First-principles data

Task: estimate the HSE06 on r2SCAN geometries result for an O atom (bonded to 3 Ga at 1.85 to 2.20 Å) in amorphous Ga-Zn mixed oxide with a molar Ga-to-Zn ratio of 2:1 (melt-quench model no. 2, without defects) (remark: such values missed their lab check; a learned potential made the glass).
Answer: nuclear quadrupole coupling constant C_Q of ¹⁷O 4.82 MHz

Q: What does scalar-relativistic MP2 give for an isolated pair of neutral Cl and I atoms (lowest electronic state found, relative to the separate atoms) (remark: not checked against measurements)?
A: The interaction potential at an internuclear distance of 1.5 Å is 19.46 eV, the interaction potential at an internuclear distance of 1.6 Å is 11.31 eV, the interaction potential at an internuclear distance of 1.8 Å is 2.418 eV, the interaction potential at an internuclear distance of 2 Å is -1.172 eV and the interaction potential at an internuclear distance of 2.2 Å is -2.319 eV.

Task: estimate the ωB97X-D3(BJ) result for gaseous Ir(C5Me5)(CO) (name: carbonyl(pentamethylcyclopentadienyl)iridium) (remark: a ground state's spin is unsure).
Answer: q$_{Hirshfeld}$(Ir) 0.00 e, Hirshfeld charge on the pentamethylcyclopentadienyl ligand 0.10 e, Hirshfeld partial charge on the carbonyl (CO) ligand -0.10 e, Hirshfeld spin density on Ir 1.31, Hirshfeld spin population on the pentamethylcyclopentadienyl ligand 0.45 and unpaired spin population on the carbon monoxide ligand from Hirshfeld analysis 0.24

Task: estimate the LC-ωPBE-D3(BJ)/SMD//B3LYP-D4 result for the cleavage of the Si–Si bond in the Si cluster model Si(OH)$_{3}$-SiH$_{3}$ by aqueous OH⁻ (plus 6 explicit H2O, etchant conc. 1 M, proceeding associatively) (remark: this method missed its lab check).
Answer: Gibbs free energy of the product complex relative to the separated reactants at 25 °C -113.9 kJ mol⁻¹

Q: What does ωB97M-V//r2SCAN+rVV10 give for the reaction Cl* + B2H6 → H* + B2H5Cl on Si$_{0.5}$Ge$_{0.5}$(100)-(2×1) slab with one Cl adsorbed on each atom of the surface dimers (surface cell area 1.22 nm²) (remark: r2SCAN+rVV10 missed its lab check on barriers; a lower path may exist; one random arrangement of the alloy)?
A: The ΔE‡ (from the adsorbed state) is 1.90 eV and the E$_{TS}$ relative to the separated reactants is 1.69 eV.

Task: estimate the r2SCAN+rVV10//rev-vdW-DF2 result for atomic Cl adsorbed on Co/Si-terminated CoSi(100) precovered with 16.6 Si per nm² (1.56 nm² cell) (remark: the same calculation in rev-vdW-DF2 missed its lab check on clean surfaces; the surface itself rearranges; the layer rearranges into a lower form than its reference; the slab's lower magnetic state isn't used).
Answer: adsorption energy (negative values indicate binding) -4.31 eV

Q: What does transition-state theory on rev-vdW-DF2//r2SCAN+rVV10 give for MoO2Cl2 adsorbed on a full inhibitor layer of butanethiol (bound by BuSH → C4H9S* + ½ H2; 6.1 per nm²), less one molecule per cell, on bare Cu(111) (1.48 nm² cell, gas at 10 Pa) (remark: not checked against measurements; the inhibitors move aside, over an unknown barrier; with estimated vibrations)?
A: The log10 of the equilibrium site occupancy (fraction of sites) by the intact molecule at 400 °C, neglecting reactions is -7.6.

Task: estimate the DFT (r2SCAN) result for an In atom (bonded to 6 O; 2.96 Å from the defect) at interstitial H (charge +1; as a hydroxyl; nearest metals Ga at 2.3 Å, In at 2.4 Å, Ga at 2.5 Å, Ga at 2.8 Å and In at 3.0 Å) in amorphous In-Ga-Zn-O (In:Ga:Zn = 2:1:1) (remark: such values missed their lab check, which had only other elements; a learned potential made the glass).
Answer: indium-115 quadrupolar coupling C_Q -84 MHz and asymmetry parameter η of the electric field gradient tensor 0.54

Q: What does rev-vdW-DF2 give for the reaction Ni(dmap)2* → Ni(dmap)* + dmap* on Ni(111) (dmap: 1-dimethylamino-2-propoxide) (remark: DFT didn't follow the whole path)?
A: The nickel-nitrogen distance in the activated complex (bond being broken) is 2.22 Å, the ν‡ (magnitude of the imaginary frequency, fixed slab) is 155 cm⁻¹, the transition-state net Bader charge of the adsorbate is -0.36 e and the change in forward activation energy on including zero-point energy is -0.02 eV.

Task: estimate the hybrid DFT (HSE06) result for O-deficient site (V_O) with added H close to the a-Al$_{2}$O$_{3}$/a-InGaZnO$_{4}$ interface (within non-crystalline InGaZnO$_{4}$, 0.7 Å from interface no. 2) (remark: one site in one model).
Answer: total spin magnetisation in charge state +1 0.00 μ_B, length of the shortest bond formed by the H atom, with Al, charge state +1 1.672 Å and IAO partial charge on H (charge state +1) -0.24 e

Task: estimate the rev-vdW-DF2 result for I* + NH$_{3}$* → HI* + NH$_{2}$* on Si-terminated tetragonal MoSi$_{2}$(112) (remark: this method missed its lab check; a lower minimum lies just before the saddle).
Answer: E$_{act}$ vs. separately adsorbed reactants 1.25 eV

Task: estimate the r2SCAN+rVV10//rev-vdW-DF2 result for Zr3O (R-3c) (remark: not checked against measurements).
Answer: Gibbs formation energy at 200 °C under 1 bar O$_{2}$, from solid Zr, harmonic phonons -1.431 eV/atom, Gibbs formation energy at 300 °C under 1 bar O$_{2}$, from solid Zr, harmonic phonons -1.403 eV/atom and Gibbs formation energy at 400 °C under 1 bar O$_{2}$, from solid Zr, harmonic phonons -1.375 eV/atom

Q: What does r2SCAN+rVV10 give for Si-substituted wurtzite Al$_{0.75}$Sc$_{0.25}$N (cation-site fraction 12.5%) with compensating cation vacancies (cation-site fraction 4.17%) (unstressed, disorder represented by a single Al$_{28}$Sc$_{12}$Si$_{6}$N$_{48}$ quasirandom cell)?
A: The ECN(Al) is 3.9, the mean Al bond length is 1.893 Å, the ECN(Si) is 3.9, the mean Si bond length is 1.764 Å, the ECN(Sc) is 4.1 and the mean Sc bond length is 2.087 Å.

Q: What does DFT (r2SCAN) give for interstitial O at the asymmetric 86° grain boundary (8 -9 1 5)/(4 -3 -1 -15) in hcp Ru (site ranked 1 of 143 from the most stable by a learned potential, 0.97 solute atoms per nm²)?
A: The minimum O-Ru distance is 1.97 Å, the net Bader charge of the O solute atom is -1.00 e and the Voronoi volume of the oxygen solute atom is 11.6 Å^3.

Q: What does HSE06 (relaxed in HSE06) give for N_O in a-InGaZnO$_{4}$ (cooling rate 270 K/ps) (fourfold O site in the pristine host, with Ga at 1.88 Å, In at 2.08 and 2.36 Å, and Zn at 2.28 Å) (remark: a learned potential made the glass; not checked against measurements, and a related check on crystals missed; one site in one model; includes a lasting rearrangement of the glass)?
A: The effective correlation energy U is 0.06 eV.

Task: estimate the r2SCAN+rVV10 result for CO(ads) on dehydrated amorphous SiO$_{2}$, 1.4 free OH per 100 Å², strained Si exposed (intact molecule, surface coverage 0.69 nm^-2) (remark: this method missed its lab check; one small patch, and a learned potential made the glass; the surface is metastable, as it has a lower form; at best metastable, as a reacted form is lower in r2SCAN+rVV10).
Answer: E$_{ads}$ (negative for stable adsorption) -0.26 eV

Task: estimate the DFT (r2SCAN) result for an O atom (bonded to 2 Ga and 2 Zn; 2.63 Å from the defect) at interstitial H (charge -1; as H on metal; nearest metals Ga at 1.6 Å, Zn at 2.0 Å, Zn at 2.8 Å, Zn at 2.9 Å and Zn at 3.1 Å) in amorphous Ga-Zn oxide (Ga:Zn = 1:5) (remark: such values missed their lab check; a learned potential made the glass; usually not the lowest form at this charge; includes a lasting rearrangement of the glass).
Answer: nuclear quadrupole coupling constant C_Q of ¹⁷O -2.82 MHz and asymmetry parameter η of the electric field gradient tensor 0.58

Q: What does scalar-relativistic r2SCAN give for an isolated system of one neutral titanium atom and one neutral zirconium atom (lowest state found, referenced to the free atoms) (remark: not checked against measurements; r2SCAN's free Ti atom has a configuration that isn't the lowest in CCSD(T); r2SCAN's free Zr atom has a configuration that isn't the lowest in CCSD(T))?
A: The interaction potential at an internuclear distance of 1.5 Å is 7.535 eV, the interaction potential at an internuclear distance of 1.6 Å is 3.129 eV, the interaction potential at an internuclear distance of 1.8 Å is -0.867 eV and the interaction potential at an internuclear distance of 2 Å is -1.998 eV.

Task: estimate the ωB97M-V//ωB97X-D3(BJ) result for gaseous MoCp2Me (name: bis(cyclopentadienyl)(methyl)molybdenum) (remark: a ground state's spin is unsure).
Answer: positive-ion energy change on relaxing from the neutral's geometry -0.14 eV

Task: estimate the DFT-PBEsol result for Ce-substituted Pca2₁ Hf$_{0.5}$Zr$_{0.5}$O$_{2}$, 6.25% of cation sites (ε$_{biax}$ = 0%, (111) film, one Hf$_{15}$Zr$_{15}$Ce$_{2}$O$_{64}$ SQS, monodomain, axes: 1 long, 3 along P (P = 0 in fluorite)) (remark: not checked against measurements).
Answer: effective d$_{33}$ of a film clamped by its substrate, along the film normal -2.49 pm/V

Task: estimate the DFT (r2SCAN) result for δ-Ni2Si(010) with a flat, clean surface (minimal surface repeat unit) (remark: not checked against measurements).
Answer: interband reflection fraction for electrons 0.37

Q: What does harmonic transition-state theory on rev-vdW-DF2 give for MoO$_{2}$I$_{2}$* dissociation to MoOI$_{2}$* + O* at the (111) surface of molybdenum (remark: this method missed its lab check on barriers; a bond is so stretched that an adsorbate may be little more than its pieces; it probably has a faster way to split)?
A: The log10 of the rate constant of the forward reaction in s⁻¹ at 200 °C is 6.5, the log10 of the rate constant of the forward reaction in s⁻¹ at 300 °C is 7.7 and the log10 of the rate constant of the forward reaction in s⁻¹ at 400 °C is 8.5.

Q: What does PBEsol on r2SCAN+rVV10 geometries give for the perovskite modification of BaZrO$_{3}$ ((001) film at +1% biaxial strain, space group Fmmm, pseudocubic axes a ≤ b) (remark: this method missed its lab check; its symmetry isn't settled)?
A: The ion-clamped dielectric constant in the a direction is 4.94, the electronic dielectric constant ε$_{∞}$ along b is 4.93 and the optical dielectric constant along the c axis is 4.95.

Q: What does PBE0-D3(BJ)//ωB97X-D3(BJ) give for the gas-phase dissociative ionization e⁻ + GaMe2(OtBu) → GaMe(OtBu) + CH3⁺ + 2 e⁻ (remark: not checked against measurements)?
A: The 0 K thermochemical threshold energy is 13.03 eV.